First-principles data

CuClF10 (#14) / r2SCAN+rVV10 / hole effective mass mh* at 2° from the (100) normal 17 m0